Simulation summary

Compound & Space group & Case & Theory & Remark & ω$_{max}$(Γ) [cm-1] \\
\hline
C$_{6}$H$_{9}$FO$_{4}$ & P2$_{1}$2$_{1}$2$_{1}$, orthorhombic & at 4 GPa & r2SCAN+D3(BJ) & without LO-TO splitting & 3379 \\
MgNi8 & I4/mmm & - & MACE-MPA-0 (machine-learned potential) & without LO-TO splitting & 316 \\
CdRhBr$_{6}$ & R$\bar{3}$, rhombohedral & - & SevenNet-0 (machine-learned potential) & without LO-TO splitting & 199 \\
Sc2OsNi & P4/mmm & - & PET-OMat-S (machine-learned potential) & without LO-TO splitting & 310 \\
UIrSn$_{2}$ & Immm, orthorhombic & - & PET-OMat-S (machine-learned potential) & without LO-TO splitting & 226 \\
Ba2Ir2Al7Cd & P2/m & - & DFT (PBEsol) & without LO-TO splitting & 467 \\
W$_{2}$Mn$_{3}$Au & P6$_{3}$/mmc, hexagonal & - & DFT (PBEsol) & without LO-TO splitting & 350 \\
CoAg3 & Pm-3m & - & PET-OMat-S (machine-learned potential) & without LO-TO splitting & 177 \\
Tl$_{2}$SbBi & P$\bar{4}$m2, tetragonal & - & PET-OMAD-S (machine-learned potential) & without LO-TO splitting & 137 \\
Cu$_{3}$Pb & Pmmn, orthorhombic & - & PET-OMat-S (machine-learned potential) & without LO-TO splitting & 211 \\
Fe6ZnSi & P-6m2 & - & PET-OMat-S (machine-learned potential) & without LO-TO splitting & 326 \\
ordered Ga$_{0.8}$Al$_{0.2}$As & I$\bar{4}$, tetragonal & - & MACE-MPA-0 (machine-learned potential) & without LO-TO splitting & 325 \\